First-principles data

Sr2PH [Fm-3m] by r²SCAN+rVV10 => density 3.75 g/cm³, cohesive energy 3.39 eV/atom
Sn3O4 (tritin tetraoxide) [C2/m] by HSE06 => calculated band gap 1.87 eV [measured: Sn3O4 (phase not stated): optical gap 2.62 eV (hydrothermally grown microspheres)]
BaMgSi [P4/nmm] by r²SCAN+rVV10 => formation energy -0.49 eV per atom
VCs2OCl5 [I4mm] by r2SCAN => formation energy -1.97 eV per atom
Al2ScO3N [R3m] by r2SCAN (remark: without LO-TO splitting) => highest zone-center phonon frequency 756 cm⁻¹
BaAg2Cu2S3 [Cmcm] by HSE06 => calculated band gap 2.02 eV
Na2KPO4 [P21/m] by r²SCAN+rVV10 (remark: without LO-TO splitting) => highest zone-center phonon frequency 1076 cm⁻¹
BeB2 [P6/mmm] by LDA => repulsion by spin fluctuations μₛ 0.05